## MoP2 (Cmc21), molybdenum-site tantalum (Ta_{Mo}), 1 of 12 replaced
DFT (r2SCAN) results
D(E) averaged from about 0.4 eV below to about 0.4 eV above EF: 0.192 states/eV per atom

## Cu8SiGe (P4/m)
optB86b-vdW results
D(E) averaged from about 0.4 eV below to about 0.4 eV above EF: 0.268 states/eV per atom